Computed values

compound & system & theory & remark & result \\
\hline
H-covered Si(001)-2×1 with rebonded SB steps & reaction GeH4(g) + H* → GeH3* + H2(g) (exchange with a surface group; the molecule's Ge atom gives one of its own H atoms to the leaving group, and takes the surface's) at a surface Si atom that is rebonded to a step, 4.73 nm² cell & HSE06-D3(BJ)//r2SCAN+rVV10 & not checked against measurements & adsorption energy of the reactant before it reacts (negative values mean binding) -0.29 eV; E$_{rxn}$ (separated products vs. separated reactants) -0.40 eV; energy change from separated reactants to products still adsorbed on the surface -0.40 eV; energy of desorption of the gaseous product 0.00 eV \\
low-cristobalite SiO$_{2}$(101) with 4.9 single silanol groups per square nanometre & reaction O-BCl2* + H2O → O-BCl(OH)* + HCl (co-reactant's ligand exchange; following O-H* + BCl3 → O-BCl2* + HCl; the grafted B is bonded to one O of the surface), 1.63 nm² simulation cell & ωB97M-V//r2SCAN+rVV10 & not checked against measurements & adsorption energy of the reactant before it reacts (negative values mean binding) -0.91 eV; E$_{rxn}$ (separated products vs. separated reactants) -0.51 eV; reaction energy for the lowest-energy site found, between separated reactants and separated products -0.66 eV; energy change from separated reactants to products still adsorbed on the surface -0.85 eV; energy of desorption of the gaseous product 0.34 eV \\